- thermal atomic layer deposition of RhAl from sequential pulses of Rh(acac)3 and Al(CH3)3 on the Al/Rh-terminated RhAl(110) surface, doses: 10 Pa for 2 s then 100 Pa for 10 s, with 5 s purges, acac: acetylacetonate: a mean-field microkinetic model on optB88-vdW//rev-vdW-DF2 (worse than guessing on published processes) (remark: this model missed its lab check; the model has no sink for the precursor's carbon, so any that stays limits growth; no growth of RhAl, with solid C favoured; that may be false, as this functional puts deposition too far uphill) net number of Al atoms deposited per unit area per cycle at 300 °C 0.088 atoms/nm²
- cubic gallium monoarsenide, As_Ga–V_Ga pair, charge 0, spin 1/2, about C1 symmetry, nucleus: As with 4 As at 2.48 Å, part of the defect, 4.67 Å from the atom with the most spin: DD-PBE0 on HSE06 geometries (remark: probably depends on the cell's size; rough, as it's sensitive to the k-mesh; the isotropic part lacks core polarization) isotropic part of the ⁷⁵As hyperfine interaction -6.43 MHz, ⁷⁵As anisotropic hyperfine constant b (A∥ = a + 2b) 0.19 MHz
- Si0.5Ge0.5(100) with the buckled-dimer p(2×2) reconstruction, originally bare, with an adsorbed HF density of 6.5 nm⁻², cell area 1.23 nm²: r²SCAN+rVV10 (remark: a rebuilt layer, which a real surface needn't reach; one random arrangement of the alloy) initial-state mean Bader charge of the surface silicon atoms that go on to bond 1 added H 0.10 e, mean Bader charge of surface Si bonded to 1 added H, after modification 0.86 e, average length of intact back bonds to Ge and Si after modification, for surface Si bonded to 1 added H 2.377 Å
- amorphous oxide with a metal composition of In:Ga:Zn = 1:3:2, O atom (bonded to 2 Ga and 2 Zn; 3.58 Å from the defect) at an O vacancy (charge 0; the missing O was bonded to 1 In, 2 Ga and 1 Zn; nearest metals In at 1.6 Å, Ga at 2.0 Å, Zn at 2.1 Å, Ga at 2.2 Å and Zn at 3.6 Å): HSE06 on r²SCAN geometries (remark: such values missed their lab check; a learned potential made the glass) ¹⁷O quadrupolar coupling constant C_Q 3.08 MHz
- layered hexagonal (held flat) GaN with Ca on 8.33% of the cation sites and Zr on 8.33% of the cation sites, clamped to the wurtzite phase's (0001) plane at 0% biaxial strain, one quasi-random Ga40Ca4Zr4N48 cell: HSE06 on r²SCAN+rVV10 geometries (remark: not checked against measurements) anion-aligned VBM shift from the wurtzite film 0.40 eV, ΔE_c (conduction-band edge minus that of the wurtzite film, anion-referenced) 0.19 eV
- amorphous oxide with a metal composition of In:Ga:Zn = 1:3:6, Zn atom (bonded to 3 O; to 4 O without the defect; 1.58 Å from the defect) at an O vacancy (charge 0; the missing O was bonded to 2 Ga and 2 Zn; nearest metals Ga at 1.5 Å, Zn at 1.6 Å, Zn at 2.3 Å, Ga at 2.7 Å and Ga at 3.5 Å): HSE06 on r²SCAN geometries (remark: such values missed their lab check; a learned potential made the glass) ⁶⁷Zn quadrupole coupling constant (C_Q) 22.6 MHz
- fluorinated α-Al2O3(0001) with 15.3×10¹⁴ bridging F/cm², after adsorbing 4.4×10¹⁴ HF/cm², cell area 1.37 nm²: r²SCAN+rVV10 (remark: a rebuilt layer, which a real surface needn't reach; from a provisional projection) back-bond strength as mean ICOHP before modification, O–Al bonds that stay intact at surface O bonding to 1 added H -4.57 eV, average O-Al back-bond ICOHP after surface modification (unbroken bonds, surface O with 1 added H) -4.40 eV
- gas-phase conversion of SiH2Cl2 to PH2SiHCl2 via protonolysis by PH3 with release of H2: ωB97M-V//ωB97X-D3(BJ) Eckart-barrier tunneling enhancement factor at the highest saddle point at 100 °C 13, Eckart-barrier tunneling enhancement factor at the highest saddle point at 200 °C 3.5, Eckart-barrier tunneling enhancement factor at the highest saddle point at 300 °C 2.2, Eckart-barrier tunneling enhancement factor at the highest saddle point at 400 °C 1.7
- wurtzite GaN (P63mc), Al on Ga's site next to Mn on Ga's site, charge +1, spin 3/2, about C1 symmetry, nucleus: Ga with 4 N at 1.94 to 2.00 Å, 3.2 Å from the atom with the most spin: hybrid DFT (HSE06) ⁶⁹Ga quadrupole coupling constant 16.7 MHz, quadrupole asymmetry parameter 0.27, spin density integrated over the atom's Voronoi cell 0.010 electrons, l = 0 projected spin population in the atom's PAW sphere 0.004 electrons, p contribution to the site's PAW-sphere spin magnetisation 0.007 electrons
- a-InZnO (In:Zn = 1:1), O atom (bonded to 4 In; 3.13 Å from the defect) at an O vacancy holding two H (charge +2; as one H on metal and a hydroxyl; the missing O was bonded to 3 In and 1 Zn; nearest metals Zn at 1.8 Å, In at 2.2 Å, In at 2.3 Å, In at 2.8 Å and In at 3.0 Å): HSE06 on r²SCAN geometries (remark: such values missed their lab check; a learned potential made the glass) ¹⁷O quadrupolar coupling constant C_Q -3.47 MHz
- C atom occupying an interfacial Si site in the NiSi2(111)/3C-SiC(111) coincidence structure (both slabs Si-terminated), area per solute 1.13 nm², supercell with 9:13 surface cells, rotation angle 13.9°, in-plane strains in SiC of 2.9% and 2.9%: DFT (r2SCAN) (remark: this method missed its lab check; an idealized interface, with no sites tried inside the SiC; the conductor would break within itself first; includes a transfer of charge that parted faces wouldn't have) solute-induced change in the work of separation per solute atom in the Rice-Wang model, solute on the SiC side after fracture (negative = embrittling) -0.21 eV, segregation-induced change in W_sep per unit area (solute staying on the SiC fracture surface) -0.03 J m⁻²
- amorphous oxide with a metal composition of In:Ga:Zn = 4:1:1, O atom (bonded to 4 In; to 3 In and 1 Zn without the defect; 2.35 Å from the defect) at an O vacancy with one H 2.6 Å away (charge -1; as H on metal; the missing O was bonded to 3 In and 1 Zn; the metals nearest to the vacant site are Ga at 1.7 Å, In at 1.7 Å, In at 2.5 Å, In at 2.9 Å and Zn at 3.2 Å): LAK on r²SCAN geometries (remark: such values missed their lab check; a learned potential made the glass; metals trap two of the electrons, and in HSE06 such forms are almost never as stable as charge +1) ¹⁷O quadrupolar coupling constant C_Q -2.07 MHz
- β-Si3N4 (P63/m), C on Si's site next to Ti on Si's site, net spin 0 μB at charge -2 and 1 μB at charge -3, in a metastable form at charge -3: r²SCAN + one-dimensional multiphonon theory with HSE06 coupling (remark: the spin is unsure; the repulsion is overstated; such values missed their lab check badly, and real capture can be far faster) direct nonradiative multiphonon electron capture cross section at room temperature, initial charge state -2 1.3e-20 cm²
- In2O3 in the amorphous phase, In atom (bonded to 6 O at 2.06 to 2.30 Å), quenched, defect-free, sample ID 6: DFT (r2SCAN) (remark: such values missed their lab check, which had only other elements; a learned potential made the glass) ¹¹⁵In C_Q 146 MHz, η (EFG) 0.81
- polar orthorhombic (Pca21) HfO2 with In on 6.25% of the cation sites and compensating vacancies on 1.56% of the O sites, (111) film at -2% biaxial strain, one quasi-random Hf30In2O63 cell, uniform polarization reversal with oxygen crossing the cation planes, through Pbcm: r²SCAN+rVV10 mean anion shift relative to the cation sublattice 0.680 Å, path-averaged dynamical charge of the anion -2.04 e
- m-ZrO2(001), clean surface, etch step CHF3(g) → CF2 (near the surface, with no covalent bond to it) + F (on 2 Zr) + H (on 1 O) (CHF3 breaking its C-F bond), cell area 1.07 nm²: RPBE//r²SCAN+rVV10 (remark: not checked against measurements; the surface is metastable, as it has a lower form) reactant adsorption energy before reaction (negative means binding) 0.14 eV, reaction energy from the separated reactants to the product 0.41 eV